DFT results

Be2HHf (#187) by rev-vdW-DF2 -> ΔE_f -0.27 eV per atom